First-principles data

- copper iron aluminum oxide Cu$_2$FeAlO$_4$ [P$\bar{3}$m1], (10$\bar{1}$0)-oriented surface, t$_{film}$ = 12.2 Å: HSE06 hybrid DFT calculated electronic band gap 1.29 eV
- lead sulfide Pb$_6$S$_5$ [C2/m], (110)-oriented surface, t$_{film}$ = 11.8 Å: N12 mean density of states in a window of roughly ±0.2 eV centred on E$_F$ 0.256 states/eV per atom
- lithium metatitanate [C2/c]: vdW-DF-cx formation energy from the elements -2.94 eV/atom; vs measured: Li2TiO3 (A): formation enthalpy -1670.7 kJ/mol (298 K)
- intermetallic RhCo$_4$ [I4/mmm]: DFT (PBEsol) mean density of states in a window of roughly ±0.2 eV centred on E$_F$ 1.327 states/eV per atom, spin polarisation in the vicinity of the Fermi level -39.15 %, largest local magnetic moment (spin contribution) 1.706 Bohr magnetons
- In3N2P [Cmc21], Mg substituting for In (site 3 of 3), 1 in 12: DFT (PBEsol) mean density of states in a window of roughly ±0.4 eV centred on E$_F$ 0.106 states/eV per atom
- calcium cadmium oxide Ca$_2$CdO$_3$ [Immm], (001)-oriented surface, t$_{film}$ = 15.0 Å: HSE06 hybrid DFT calculated lowest direct band-gap energy E$_{dir}$ 2.587 eV
- intermetallic Ir$_3$Sn$_4$, (10-11) film, approximately 7 Å thick, with Pb on the outermost Sn sites: BEEF-vdW work function 4.15 eV
- Ta$_3$Ir$_2$PdGaIn$_2$ [Amm2]: DFT (PBEsol) mean density of states in a window of roughly ±0.4 eV centred on E$_F$ 0.492 states/eV per atom
- MoSi2-type Cr$_2$Al, Na-on-Cr substitution (Na$_\text{Cr}$), substituted fraction x = 1/18: HSE06 hybrid DFT substitution energy E$_{sub}$ 3.17 eV
- CuAu-ordered CuInS2 [P-4m2], Mn substituting for Cu, 1 in 8: MACE-MPA-0 (machine-learned potential) substitution energy E$_{sub}$ -0.05 eV
- InTeS [Cmcm], Sb substituting for Te, 1 in 12: r2SCAN meta-GGA a 4.002 Å, lattice constant b 14.37 Å, unit-cell parameter c 5.596 Å, average distance from the dopant site to its 4 nearest neighbors 2.878 Å, ΔV/V (per-atom volumes) 0.298 %
- GaAl$_3$P$_2$Sb$_2$ [Cm], Ge-on-Sb substitution (Ge$_\text{Sb}$) (site 2 of 2), substituted fraction x = 1/12: HSE06 hybrid DFT calculated max. energy gap near E$_F$ 1.020 eV, calculated energy gap between occupied and unoccupied states 0.000 eV
- copper molybdate(110) surface [Cmcm], t$_{film}$ = 4.8 Å: DFT (PBEsol) γ$_{surf}$ 0.26 J m⁻²
- PtSeTe [P2$_1$/m]: optB88-vdW (remark: doubtful: it relaxed to a cell whose proportions differ from the given one's by over 8%) mean density of states in a window of roughly ±0.4 eV centred on E$_F$ 0.343 states/eV per atom
- intermetallic Ir$_4$CuGa$_3$ [I4/mmm]: r2SCAN meta-GGA mean density of states in a window of roughly ±0.4 eV centred on E$_F$ 0.338 states/eV per atom
- Rb2CaCl2I2 [I4/mmm]: HSEsol calculated lowest direct band-gap energy E$_{dir}$ 5.020 eV, hole effective mass (harmonic mean over directions) 1.316 m_e
- Cd4HgSSe4 [Imm2], (100) surface, 8.6 Å film: HSE06 hybrid DFT ionization potential (IP) 6.23 eV
- calcium titanium oxide CaTi$_4$O$_8$ [R$\bar{3}$m], N-on-O substitution (N$_\text{O}$) (site 2 of 2), 3.12% N doping: r2SCAN meta-GGA a 5.903 Å, unit-cell parameter c 16.84 Å, average distance from the dopant site to its 3 nearest neighbors 1.939 Å, ΔV/V (per-atom volumes) 0.321 %
- intermetallic Ta$_3$W$_2$Mo$_3$ [R$\bar{3}$m], Nb-on-Ta substitution (Nb$_\text{Ta}$), substituted fraction x = 1/12: r²SCAN+rVV10+SOC mean density of states in a window of roughly ±0.4 eV centred on E$_F$ 0.524 states/eV per atom
- strontium lanthanum silicide SrLaSi$_3$ [Cmcm], neutral Si self-interstitial (Si$_\text{i}$), relative to the pure elements, supercell of 30 atoms: r²SCAN+SOC (remark: doubtful: it includes the strain energy of another functional's geometry) defect formation energy 2.58 eV
- tantalum vanadium tin sulfide TaV$_2$SnS$_8$ [P2/m]: rVV10 mean density of states in a window of roughly ±0.4 eV centred on E$_F$ 0.550 states/eV per atom, spin polarisation in the vicinity of the Fermi level 60.82 %, largest local magnetic moment (spin contribution) 1.442 Bohr magnetons
- AcHO$_2$(010) surface [P2$_1$/m], t$_{film}$ = 12.2 Å: DFT-LDA (remark: doubtful: it includes the strain energy of another functional's geometry) γ$_{surf}$ 0.82 J m⁻²
- VSiSb [P4/nmm], (100) surface, 5.3 Å film: MVS magnetic moment 0.44 Bohr magnetons per atom
- intermetallic Sc$_4$ZrZn [P4/mmm], Au-on-Zn substitution (Au$_\text{Zn}$), substituted fraction x = 1/4: DFT (PBEsol) mean density of states in a window of roughly ±0.4 eV centred on E$_F$ 1.345 states/eV per atom
- lead cadmium tin selenide PbCdSn$_2$Se$_4$ [P$\bar{1}$], neutral Cu interstitial defect (Cu$_\text{i}$), supercell of 32 atoms: HSE06 hybrid DFT calculated max. energy gap near E$_F$ 0.667 eV, calculated energy gap between occupied and unoccupied states 0.000 eV
- rhombohedral holmium oxyfluoride(0001) surface, t$_{film}$ = 12.5 Å: SevenNet-l3i5 (machine-learned potential) γ$_{surf}$ 1.06 J m⁻²
- palladium platinum germanide PdPtGe [I$\bar{4}$m2]: PET-MAD-S 1.6 (machine-learned potential) bulk modulus 165 GPa
- cubic perovskite BaMoO$_3$, Na-on-Ba substitution (Na$_\text{Ba}$), 12.5% Na doping: r2SCAN meta-GGA a 4.019 Å, average distance from the dopant site to its 12 nearest neighbors 2.827 Å, ΔV/V (per-atom volumes) -1.453 %
- Pb5SnS6 [C2/m], (010) surface, 18.7 Å film: HSE06 hybrid DFT ionization potential (IP) 4.18 eV
- cesium scandium chloride Cs$_2$ScCl$_5$ [P4/mmm], Hf-on-Sc substitution (Hf$_\text{Sc}$), substituted fraction x = 1/4: DFT-LDA (remark: doubtful: it includes the strain energy of another functional's geometry) substitution energy E$_{sub}$ 2.14 eV
- bismuth tantalate [P$\bar{1}$], Ce-on-Ta substitution (Ce$_\text{Ta}$) (site 1 of 2), substituted fraction x = 1/4: DFT (PBEsol) a 5.505 Å, lattice constant b 7.850 Å, unit-cell parameter c 7.809 Å, average distance from the dopant site to its 6 nearest neighbors 2.218 Å, ΔV/V (per-atom volumes) 3.208 %
- AmCl3 [P63/m]: r²SCAN+SOC (remark: doubtful) mean density of states in a window of roughly ±0.2 eV centred on E$_F$ 0.923 states/eV per atom